Calculated properties

PBE+D3 predicts that a two-dimensional crystal of arsenic triselenide (As2Se3) (biaxially strained in plane by +2.4%) has an electron affinity of 3.8 eV.

MACE-MPA-0 (machine-learned potential) gives VOs2Al (Fm-3m) a lowest optical phonon at the zone centre (negative if imaginary) of 158.8 cm⁻¹.

rigid-ion Morse (force field) predicts that BaSrZr2O6 (R3m) (+0.75% biaxial strain in the (0001) plane) (remark: doubtful) has a volume of 15 Å³ per atom.

r2SCAN predicts that MnIr (Cmmm) (remark: not the ground state) has a density of states within about 0.2 eV of the Fermi level of 0.921 states/eV per atom, a mean Fermi velocity of 4.591 10⁵ m/s, a spin polarisation near the Fermi level of 2.25 % and a largest spin moment on one atom of 3.763 μB.